{"compound": "gas-phase dissociative ionization e⁻ + WCpH → WCp⁺ + H + 2 e⁻", "method": "PBE0-D3(BJ)//ωB97X-D3(BJ)", "remark": "not checked against measurements; a ground state's spin is unsure", "thermochemical threshold energy at 0 K [eV]": 9.66}
{"compound": "amorphous SiO2 with a methylated surface, used as a model of SiOCH, having 2.8 Si-CH3 and 1.4 OH per square nanometer", "system": "pyridine adsorbed, cell footprint 1.45 nm²", "method": "optB88-vdW//r²SCAN+rVV10", "remark": "not checked against measurements; one patch of a glass that a learned potential made; the slab may have a lower form", "molecular adsorption energy (negative if bound) [eV]": -0.98}